Within transition-state theory on HSE06-D3(BJ)//r2SCAN+rVV10, the reaction [C2H3O2]* + Mo(cht)(CO)3 → [C2H3O2]Mo(cht)(CO)2* + CO (Mo(cht)(CO)3 = tricarbonyl(cycloheptatriene)molybdenum) at a full inhibitor layer of acetic acid (bound by AcOH + OH* → C2H3O2* + H2O; 5.4 per nm²), less one molecule per cell, on non-crystalline Al2O3 with 7.2 surface OH groups per square nanometer (1.11 nm² supercell, gas pressure 10 Pa) (remark: not checked against measurements; from a constrained structure, not a true saddle; one patch of a glass that a learned potential made; the reference layer relaxed to a lower form; the slab has a lower form; with estimated vibrations) is found to have a log10(net TOF / s⁻¹) at 150 °C, without competing reactions of -13.8, a log10(net TOF / s⁻¹) at 250 °C, without competing reactions of -11.6 and a log10(net TOF / s⁻¹) at 350 °C, without competing reactions of -10.1. Within RPBE//r2SCAN+rVV10, the reaction NH2(surface) + HF(g) → F(surface) + NH3(g) on AlN(0001), with NH2 on three in four of the top Al atoms and NH3 on the rest, after replacing 1.0 NH2 per nm² by F (1.00 nm² cell) (remark: not checked against measurements; the polar slab has an unscreened field) is found to have an avg. reaction energy, zero to current coverage of -1.93 eV. Within r2SCAN with HSE06 band edges, As_O in HfSiO4 (space group I41/amd) (remark: a charge may not be stable; the host's gap may be too narrow; this method missed its lab check) is found to have a (+1/+2) level relative to the valence band maximum of 2.74 eV and a (+1/+2) level's depth below the conduction band minimum of 4.51 eV. Within r2SCAN+rVV10, a Mo adatom on bare RuO2(110) (not reacted with the substrate) (remark: this method missed its lab check; rests on an intact structure that is metastable against reacting with the surface; the slab's magnetism may be an artefact) is found to have an energy gain on adsorption of an isolated atom, E(slab) + E(free atom) − E(adatom/slab) of 4.29 eV. Within HSE06-D3(BJ)//r2SCAN+rVV10 with a ωB97M-V cluster correction, the reaction SbH3(g) → SbH2* + H* (dissociative adsorption) at two bonded surface atoms (bare Si and bare Si) on H/Si(110) surface, H-covered everywhere but the reaction site (surface cell area 1.25 nm²) (remark: not checked against measurements) is found to have an E_ads before reaction (negative = bound) of -0.58 eV and a reaction energy relative to the separated reactants of -2.86 eV. Cl/Cu(111) at 0.25 ML coverage was studied in r2SCAN+rVV10 (remark: the added element's arrangement is assumed), where its work function φ equals 5.34 eV. Within TASK on r2SCAN+rVV10 geometries, 2H-MoTe2 (P63/mmc) with a substitutional Ta_Mo density of 4.1×10²⁰ cm⁻³ (3.12% of the Mo sublattice) (layered crystal in bulk form, neutral dopant superlattice, r2SCAN+rVV10 cell parameters of the undoped host, SOC excluded) (remark: not checked against measurements) is found to have an EV(doped) − EV(undoped) with the host cores aligned of 0.044 eV, a band-unfolding weight of the VBM state of 94 %, a tantalum character of the valence band edge of 2.8 %, a ΔEC on doping (host-core aligned) of 0.019 eV, a spectral weight retained by the conduction band edge of 98 % and an atom-projected weight of Ta at the conduction band edge EC of 0.6 %. Within r2SCAN ΔSCF on r2SCAN+rVV10 geometries, an N atom (in C8H24N4Ta; bonded to 2 C and Ta; one of 2 alike) of reacted Ta(NMe2)5 (split into C8H24N4Ta (on Mo) and C2H6N (on Mo)) on adsorbate-free Mo(110) (0.89 nm⁻² coverage) (remark: not checked against measurements; other products may be lower; the hole is probably overscreened in this small cell; a charge-transfer final state, so the main line may lie higher) is found to have a N 1s core-electron binding energy shift ΔCEBE relative to the mean over non-equivalent N atoms with 2 C and Ta as bonded neighbours in Ta(NMe2)5 vapour, after adding the work function of the surface without the adsorbate of -0.18 eV and a final-state (screening) part of the N 1s shift (relative to N bonded to 2 C and Ta in gaseous Ta(NMe2)5, the mean over its unlike such atoms, after adding the adsorbate-free surface's work function) of -1.71 eV.